* monoclinic aluminium niobate in P2/c, monoclinic, ε_biax = +2% in the (100) plane: SCAN0 calculated smallest valence-to-conduction band gap at the same k-point 5.785 eV